First-principles data

With DFT (r2SCAN), we obtain for LiCaNiF6 (lithium calcium nickel fluoride) (C2/c) a gravimetric energy density as a cathode for Li-ion batteries of 682 Wh/kg.